Computed values

compound, space group, case, method, remark, frequency of the lowest Γ-point optical mode (negative values denote imaginary frequencies) [1/cm]
rock-salt SrTe, -, +1.6% biaxial strain in the (001) plane, MACE-MPA-0 (machine-learned potential), -, 96.29
rhombohedral Ga₂Al₃P₄As, "R3m, No. 160", -, GFN1-xTB (tight binding), -, 49.29
monoclinic ScIn₂AlO₆, "Cm, No. 8", -, MACE-MPA-0 (machine-learned potential), doubtful: it relaxed to a cell whose proportions differ from the given one's by over 8%, 92.96
orthorhombic Ge₄SSe₂Te, "Pmm2, No. 25", -, MACE-MPA-0 (machine-learned potential), -, -92.41
ScNbO4, Cmmm, +0.75% uniaxial strain along [100], PBE, -, -141.2
cubic RuCoAgAl, "F4̄3m, No. 216", -, PBE, -, 140.4
orthorhombic Ca₂OBr₂, "Cmmm, No. 65", -, SevenNet-0 (machine-learned potential), -, -46.80
FeB-type TiSi, -, -, PET-OMat-S (machine-learned potential), -, 167.9
cinnabar-type HgSe, -, -, PET-OMat-S+D3(BJ) (machine-learned potential), -, 30.95
rhombohedral Zr₂FeCu₃, "R3̄m, No. 166", -, PET-OMat-S (machine-learned potential), -, 88.00
orthorhombic In₂GaPAs₂, "Imm2, No. 44", -, PBE, -, 52.46
tetragonal ordered AlAs₀.₅Sb₀.₅, "P4̄m2, No. 115", -, MACE-MPA-0 (machine-learned potential), -, 81.49